We ran DFT-r2SCAN on L12 Pd₃La (Pm3̄m) and found that its N(E) within ~0.4 eV of E_F is 0.247 states/eV per atom.
When the molybdenum zirconium nitride Mo₄ZrN₄ (I4/m) is calculated with DFT-PBEsol (remark: without LO-TO splitting), the highest phonon wavenumber at q = 0 (without LO–TO splitting) is 593 cm^-1.
We ran WC on the bismuth telluride BiTe (Fm3̄m) ((001) in-plane biaxial strain of -0.75%) and found that its N(E) within ~0.2 eV of E_F is 0.748 states/eV per atom, its average electron speed at the Fermi level is 12.31 10⁵ m/s, its E(ε) − E(0) is 1.939 meV per atom and its ⟨σ_∥⟩ (tension positive) is -1.129 GPa.
When NiAgAl₂ intermetallic (Fm3̄m) is calculated with AM05, the N(E) within ~0.2 eV of E_F is 0.230 states/eV per atom and the average electron speed at the Fermi level is 10.80 10⁵ m/s.
We ran PET-OMat-S+D3(BJ) (machine-learned potential) on C₂H₁₀N₂OSe₃W (P2₁/c) (remark: doubtful: it relaxed to a cell whose proportions differ from the given one's by over 8%) and found that its bulk modulus B is 20 GPa.
We ran MACE-MPA-0 (machine-learned potential) on the manganese zinc indium nitride MnZn₂InN (P4/mmm) and found that its average volume per atom is 14.9 Å³ per atom.
We ran DFT-HSE06 on Mn8Ge (I4/mmm) (+0.8% biaxial strain in the (001) plane) and found that its calculated electronic band gap is 0.00 eV.
When Li2MoTe4 (I-42m) is calculated with rev-vdW-DF2, the lowest q = 0 optical phonon frequency ν_opt (minus sign if imaginary) is 21.49 cm^-1.
When TiHfGe₂O₈ (C2/m) (fixed HfSnGe₂O₈ cell) is calculated with HSEsol, the calculated electronic band gap is 2.84 eV.
When Pb3Si4C2Ge5 (R3m) is calculated with DFT (LDA), the calculated electronic band gap is 0.00 eV.
We ran DFT (LDA) on ScSiO (R3̄m) (remark: doubtful: the gap is so narrow that the bands may be crossed or inverted) and found that its calculated smallest valence-to-conduction band gap at the same k-point is 0.851 eV.
We ran MACE-MPA-0 (machine-learned potential) on RbIrSbO6 (P312) and found that its Voigt–Reuss–Hill shear modulus is 13.51 GPa, its Young's modulus (Voigt–Reuss–Hill average) is 36.16 GPa, its single-crystal elastic constant C11 is 106.5 GPa, its single-crystal elastic constant C12 is 67.96 GPa, its single-crystal elastic constant C13 is 12.63 GPa and its single-crystal elastic constant C33 is 30.38 GPa.
We ran HSE12s on ZrCo₄Cu intermetallic (F4̄3m) (moments aligned in the same direction) and found that its N(E) within ~0.2 eV of E_F is 0.299 states/eV per atom, its spin polarisation near the Fermi level is 16.68 % and its highest spin magnetic moment among all atomic sites is 2.061 μB.
We ran WC on VCu₈ intermetallic (I4/mmm) (fixed VRh₈ cell) and found that its N(E) within ~0.2 eV of E_F is 0.788 states/eV per atom, its spin polarisation near the Fermi level is 38.99 % and its highest spin magnetic moment among all atomic sites is 2.112 μB.
We ran PBEsol+DMFT on the strontium rhodium iron silicide Sr₂RhFeSi₂ (P4̄m2) and found that its highest long-lived on-site d-electron moment in the paramagnetic (PM) phase is 0.315 μB, its maximum instantaneous local moment of a d shell is 1.722 μB and its quasiparticle mass renormalisation is 1.178.
We ran DFT (LDA) on CdCoC4N4Se4 (I-4) and found that its total magnetic moment per atom is 0.21 μB per atom.
We ran PET-OMat-S (machine-learned potential) on ZrTa₂Fe₃ intermetallic (P4/mmm) and found that its lowest q = 0 optical phonon frequency ν_opt (minus sign if imaginary) is 67.11 cm^-1.
When La₂STeH₂ (P3̄m1) (uniaxial [11̄00] strain of +3%, laterally clamped) is calculated with DFT-PBEsol (remark: doubtful), the directionally averaged hole effective mass (harmonic mean) is 0.661 m_0.
When GaKGeO₄ (I4̄) is calculated with DFT-PBEsol (remark: without LO-TO splitting), the highest phonon wavenumber at q = 0 (without LO–TO splitting) is 842 cm^-1.
When VZrS₂Se₂ (P6̄m2) is calculated with DFT (LDA), the N(E) within ~0.2 eV of E_F is 0.522 states/eV per atom, the spin polarisation near the Fermi level is -48.93 % and the highest spin magnetic moment among all atomic sites is 0.580 μB.
We ran DD-r2SCANH on Xe (Im3̄m) and found that its optical constant k at λ = 589 nm is 0.000.
We ran PET-OMAD-S (machine-learned potential) on the scandium bismuth telluride ScBiTe (P4/nmm) and found that its bulk modulus B is 63 GPa.
We ran DFT (LDA) on Ca2MgCo2 (Immm) and found that its N(E) within ~0.2 eV of E_F is 0.712 states/eV per atom, its spin polarisation near the Fermi level is -23.68 % and its highest spin magnetic moment among all atomic sites is 0.785 μB.
When CdPb2O2Cl2 (C2/m) is calculated with r2SCAN+rVV10, the ΔE_f is -1.44 eV atom⁻¹.